CaNbO4 (space group P2_1/c) by HSEsol → total magnetic moment per atom 0.0 μB/atom
Sr5Ge2N6 (space group P212121) by DFT (r2SCAN) → total magnetic moment per atom 0.0 μB/atom
CsNaS3 (space group Cmc2_1) by r2SCAN+rVV10 → total magnetic moment per atom 0.0 μB/atom